We ran r2SCAN on BaHfV2O8 (P-3m1) and found that its formation enthalpy is -3.1 eV per atom.